Calculated properties

Compound	Case	Theory	Remark	Shortest bond length O-Al [Å]	Longest bond length O-Al [Å]	Bond length O-Ti (to the adsorbate) [Å]	Hydrogen-bond length from H to its acceptor (accepted from O) [Å]
(0001)-oriented α-Al<sub>2</sub>O<sub>3</sub> with its surface hydroxylated to 15.3 bridging OH per nm²	surface O atom (bonded to 2 Al, and to Ti of the adsorbate; accepting an H bond from O; level with the adsorbate-free surface's top heavy atom) beside the adsorbed product of the step O-H* + O-TiCl3* → (O)2TiCl2* + HCl (earlier: TiCl4 binds at O-H and loses Cl as HCl), surface concentration Γ = 0.73 nm⁻²	r2SCAN+rVV10	the product may have lower forms	1.85	1.99	1.81	2.25